Computed values

Formula & Space group & System & Method & MC-simulated electron mobility μ$_{n}$ along the applied field [cm²/(V s)] \\
\hline
GaP & P6$_{3}$mc, #186 & bands: hse06, direction: fastest, kelvin: 300, field: 100, length: 50 & ensemble Monte Carlo (on r2SCAN's valleys corrected by HSE06) & 430 \\